Q: What does PET-MAD-S 1.6 (machine-learned potential) give for Ag5 Rb1 in P6/mmm, No. 191 (remark: without LO-TO splitting)?
A: The top optical phonon is 171 cm⁻¹.